DFT results

At the r2SCAN+rVV10 level, the reaction O-H* + SiH(NMe2)3 → O-SiH(NMe2)2* + HNMe2 (first ligand exchange) on hydroxylated α-cristobalite SiO2(101) with 4.9 single silanols per nm² (1.63 nm² cell) (remark: this method missed its lab check on barriers) shows an energy barrier measured from the adsorbed state of 0.43 eV, a TS energy vs. separated reactants of -0.54 eV, a reverse activation barrier measured from the adsorbed final state of 0.98 eV and an effective energy barrier including the desorption step (largest climb from any state to any later state) of 0.43 eV.